Within HSE12, I substituting for Se (site 3 of 5) in Mo3VSe7Te (Cm) (1 in 28) is found to have an average DOS within approximately ±0.4 eV of the Fermi level of 0.249 states/eV per atom.